formula & space group & functional & result \\
\hline
Ca$_{3}$AlAs$_{3}$ & Pnma & r2SCAN & electron density-of-states effective mass 0.54 mₑ; electron effective density of states (Nc) at 300 K 1e+19 per cm³; energy difference between the first and second conduction bands 0.09 eV; hole effective mass m$_{p}$* 0.67 mₑ; hole DOS mass m$_{dh}$ 0.90 mₑ; 300 K effective density of valence-band states N$_{V}$ 2.2e+19 per cm³ \\
C$_{14}$H$_{9}$IN$_{2}$ & P$\bar{1}$ & r2SCAN+rVV10 & electron density-of-states effective mass 5.0 mₑ; electron effective density of states (Nc) at 300 K 2.8e+20 per cm³; energy difference between the first and second conduction bands 0.01 eV; hole effective mass m$_{p}$* 34 mₑ; hole DOS mass m$_{dh}$ 12 mₑ; 300 K effective density of valence-band states N$_{V}$ 1.1e+21 per cm³ \\
Rb$_{3}$La$_{2}$SmS$_{6}$ & C2/m & r2SCAN+rVV10 & electron density-of-states effective mass 1.5 mₑ; electron effective density of states (Nc) at 300 K 4.4e+19 per cm³; energy difference between the first and second conduction bands 0.31 eV; hole effective mass m$_{p}$* 1.3 mₑ; hole DOS mass m$_{dh}$ 2.4 mₑ; 300 K effective density of valence-band states N$_{V}$ 9.4e+19 per cm³ \\
MgAl$_{6}$O$_{10}$ & Cm & r2SCAN & electron density-of-states effective mass 0.79 mₑ; electron effective density of states (Nc) at 300 K 1.7e+19 per cm³; energy difference between the first and second conduction bands 1.18 eV; hole effective mass m$_{p}$* 4.0 mₑ; hole DOS mass m$_{dh}$ 4.8 mₑ; 300 K effective density of valence-band states N$_{V}$ 2.6e+20 per cm³ \\
CsSrNbSe$_{4}$ & P2$_{1}$/m & r2SCAN+rVV10 & electron density-of-states effective mass 1.8 mₑ; electron effective density of states (Nc) at 300 K 6.1e+19 per cm³; energy difference between the first and second conduction bands 0.22 eV; hole effective mass m$_{p}$* 1.1 mₑ; hole DOS mass m$_{dh}$ 2.8 mₑ; 300 K effective density of valence-band states N$_{V}$ 1.2e+20 per cm³ \\
Mn$_{2}$ScO$_{5}$ & Pbam & r2SCAN+U & electron density-of-states effective mass 5.2 mₑ; electron effective density of states (Nc) at 300 K 2.9e+20 per cm³; separation between the lowest conduction band and the next one of the same spin 0.12 eV; hole effective mass m$_{p}$* 2.7 mₑ; hole DOS mass m$_{dh}$ 4.4 mₑ; 300 K effective density of valence-band states N$_{V}$ 2.3e+20 per cm³ \\
Ag$_{2}$NiInF$_{7}$ & Imma & r2SCAN+U & electron density-of-states effective mass 0.50 mₑ; electron effective density of states (Nc) at 300 K 8.9e+18 per cm³; separation between the lowest conduction band and the next one of the same spin 2.43 eV; hole effective mass m$_{p}$* 32 mₑ; hole DOS mass m$_{dh}$ 26 mₑ; 300 K effective density of valence-band states N$_{V}$ 3.3e+21 per cm³ \\
PdIrF$_{6}$ & P$\bar{3}$1c & r2SCAN & electron density-of-states effective mass 12 mₑ; electron effective density of states (Nc) at 300 K 9.9e+20 per cm³; separation between the lowest conduction band and the next one of the same spin 0.00 eV; hole effective mass m$_{p}$* 8.7 mₑ; hole DOS mass m$_{dh}$ 9.6 mₑ; 300 K effective density of valence-band states N$_{V}$ 7.4e+20 per cm³ \\
K$_{2}$HgGeBr$_{6}$ & R3 & r2SCAN+rVV10 & electron density-of-states effective mass 0.67 mₑ; electron effective density of states (Nc) at 300 K 1.4e+19 per cm³; energy difference between the first and second conduction bands 3.08 eV; hole effective mass m$_{p}$* 0.61 mₑ; hole DOS mass m$_{dh}$ 2.2 mₑ; 300 K effective density of valence-band states N$_{V}$ 8.3e+19 per cm³ \\
C$_{14}$H$_{14}$N$_{2}$O$_{4}$Zn & P$\bar{1}$ & r2SCAN+rVV10 & electron density-of-states effective mass 4.2 mₑ; electron effective density of states (Nc) at 300 K 2.2e+20 per cm³; energy difference between the first and second conduction bands 0.19 eV; hole effective mass m$_{p}$* 18 mₑ; hole DOS mass m$_{dh}$ 13 mₑ; 300 K effective density of valence-band states N$_{V}$ 1.2e+21 per cm³ \\
Ba$_{4}$SbAsBr$_{2}$ & P2/m & r2SCAN+rVV10 & electron density-of-states effective mass 0.93 mₑ; electron effective density of states (Nc) at 300 K 2.3e+19 per cm³; energy difference between the first and second conduction bands 0.00 eV; hole effective mass m$_{p}$* 1.3 mₑ; hole DOS mass m$_{dh}$ 2.7 mₑ; 300 K effective density of valence-band states N$_{V}$ 1.1e+20 per cm³ \\
Cs$_{2}$NaCrCl$_{6}$ & P$\bar{3}$m1 & r2SCAN+U+rVV10 & electron density-of-states effective mass 8.6 mₑ; electron effective density of states (Nc) at 300 K 6.3e+20 per cm³; separation between the lowest conduction band and the next one of the same spin 0.04 eV; hole effective mass m$_{p}$* 14 mₑ; hole DOS mass m$_{dh}$ 13 mₑ; 300 K effective density of valence-band states N$_{V}$ 1.2e+21 per cm³ \\
CoMnGaO$_{4}$ & P4$_{1}$22 & r2SCAN+U & electron density-of-states effective mass 1.4 mₑ; electron effective density of states (Nc) at 300 K 4.3e+19 per cm³; separation between the lowest conduction band and the next one of the same spin 0.00 eV; separation between E$_{c}$↑ and E$_{c}$↓ 1.64 eV; hole effective mass m$_{p}$* 2.8 mₑ; hole DOS mass m$_{dh}$ 3.5 mₑ \\
La$_{2}$AlVO$_{6}$ & P2$_{1}$/c & r2SCAN+U & electron density-of-states effective mass 4.3 mₑ; electron effective density of states (Nc) at 300 K 2.3e+20 per cm³; separation between the lowest conduction band and the next one of the same spin 1.04 eV; hole effective mass m$_{p}$* 17 mₑ; hole DOS mass m$_{dh}$ 9.1 mₑ; 300 K effective density of valence-band states N$_{V}$ 6.9e+20 per cm³ \\
alluaudite-type NaCdIn$_{2}$(PO$_{4}$)$_{3}$ & - & r2SCAN & electron density-of-states effective mass 0.45 mₑ; electron effective density of states (Nc) at 300 K 7.5e+18 per cm³; energy difference between the first and second conduction bands 1.62 eV; hole effective mass m$_{p}$* 8.3 mₑ; hole DOS mass m$_{dh}$ 9.3 mₑ; 300 K effective density of valence-band states N$_{V}$ 7.1e+20 per cm³ \\
C$_{10}$H$_{12}$Br$_{2}$O$_{4}$ & P2$_{1}$/c & r2SCAN+rVV10 & electron density-of-states effective mass 4.7 mₑ; electron effective density of states (Nc) at 300 K 2.6e+20 per cm³; energy difference between the first and second conduction bands 0.25 eV; hole effective mass m$_{p}$* 20 mₑ; hole DOS mass m$_{dh}$ 14 mₑ; 300 K effective density of valence-band states N$_{V}$ 1.3e+21 per cm³ \\
NaAcTe$_{2}$O$_{8}$ & I$\bar{4}$ & r2SCAN & electron density-of-states effective mass 0.47 mₑ; electron effective density of states (Nc) at 300 K 8.2e+18 per cm³; energy difference between the first and second conduction bands 1.78 eV; hole effective mass m$_{p}$* 14 mₑ; hole DOS mass m$_{dh}$ 28 mₑ; 300 K effective density of valence-band states N$_{V}$ 3.6e+21 per cm³ \\
Bi$_{2}$CuO$_{4}$ & I4cm & r2SCAN & electron density-of-states effective mass 9.5 mₑ; electron effective density of states (Nc) at 300 K 7.3e+20 per cm³; separation between the lowest conduction band and the next one of the same spin 0.80 eV; hole effective mass m$_{p}$* 2.3 mₑ; hole DOS mass m$_{dh}$ 8.4 mₑ; 300 K effective density of valence-band states N$_{V}$ 6.1e+20 per cm³ \\
SrZnCr(PO$_{4}$)$_{2}$ & P$\bar{1}$ & r2SCAN+U & electron density-of-states effective mass 0.70 mₑ; electron effective density of states (Nc) at 300 K 1.5e+19 per cm³; separation between the lowest conduction band and the next one of the same spin 0.13 eV; hole effective mass m$_{p}$* 13 mₑ; hole DOS mass m$_{dh}$ 12 mₑ; 300 K effective density of valence-band states N$_{V}$ 1e+21 per cm³ \\
BaEu$_{2}$V$_{2}$O$_{8}$ & R$\bar{3}$m & r2SCAN & electron density-of-states effective mass 3.1 mₑ; electron effective density of states (Nc) at 300 K 1.4e+20 per cm³; separation between the lowest conduction band and the next one of the same spin 0.22 eV; separation between E$_{c}$↑ and E$_{c}$↓ 0.23 eV; hole DOS mass m$_{dh}$ 42 mₑ; 300 K effective density of valence-band states N$_{V}$ 6.8e+21 per cm³ \\
SrLaMgTaO$_{6}$ & Pc & r2SCAN & electron density-of-states effective mass 2.2 mₑ; electron effective density of states (Nc) at 300 K 8e+19 per cm³; energy difference between the first and second conduction bands 0.13 eV; hole effective mass m$_{p}$* 6.8 mₑ; hole DOS mass m$_{dh}$ 13 mₑ; 300 K effective density of valence-band states N$_{V}$ 1.2e+21 per cm³ \\
Ca$_{3}$GaN$_{3}$ & Cmce & r2SCAN & electron density-of-states effective mass 1.4 mₑ; electron effective density of states (Nc) at 300 K 4.2e+19 per cm³; energy difference between the first and second conduction bands 0.29 eV; hole effective mass m$_{p}$* 2.2 mₑ; hole DOS mass m$_{dh}$ 2.9 mₑ; 300 K effective density of valence-band states N$_{V}$ 1.3e+20 per cm³ \\
Cs$_{2}$SnAsH & P2$_{1}$/m & r2SCAN+rVV10 & electron density-of-states effective mass 0.60 mₑ; electron effective density of states (Nc) at 300 K 1.2e+19 per cm³; energy difference between the first and second conduction bands 0.32 eV; hole effective mass m$_{p}$* 0.78 mₑ; hole DOS mass m$_{dh}$ 1.6 mₑ; 300 K effective density of valence-band states N$_{V}$ 5.2e+19 per cm³ \\
CuFe$_{5}$O$_{8}$ & F$\bar{4}$3m & r2SCAN+U & electron density-of-states effective mass 1.7 mₑ; electron effective density of states (Nc) at 300 K 5.8e+19 per cm³; separation between the lowest conduction band and the next one of the same spin 0.00 eV; separation between E$_{c}$↑ and E$_{c}$↓ 0.52 eV; hole effective mass m$_{p}$* 3.2 mₑ; hole DOS mass m$_{dh}$ 5.1 mₑ \\